At the LAK on r2SCAN geometries level, a Ga atom (neighbours O at 1.83, 1.83 and 1.85 Å; nearest metal Zn at 3.03 Å; 1.85 Å from the defect) with the most spin in its sphere at an O vacancy (charge +1; the missing O was bonded to 1 In, 1 Ga and 1 Zn; nearest metals Ga at 1.9 Å, Zn at 2.3 Å, In at 2.5 Å, Zn at 3.2 Å and In at 3.4 Å) in amorphous InGaZnO4 (a-InGaZnO4) (remark: a learned potential made the glass; it may ionize in a larger cell; this form is never the stable one in HSE06) shows a s contribution to the local spin moment in the PAW sphere of 0.099 electrons, a spin-up minus spin-down p occupancy of the atom's PAW sphere of 0.095 electrons and a d-orbital spin population in the atom's PAW sphere of 0.005 electrons.
According to optB88-vdW//r2SCAN+rVV10, the reaction HfCp(NMe2)3 → Hf(C5H5)(NMe2)2* + NMe2* (HfCp(NMe2)3 = (cyclopentadienyl)tris(dimethylamido)hafnium) at a full inhibitor layer of ethanol (bound by EtOH → C2H5O* + ½ H2; 5.7 per nm²) on bare Ru(0001) surface (A = 1.57 nm² per cell) (remark: not checked against measurements; a product has no bond to the surface, and might desorb; includes a rearrangement of the surface; the inhibitors move aside, over an unknown barrier) has a reaction energy from the separated reactants to the adsorbed products of -1.01 eV.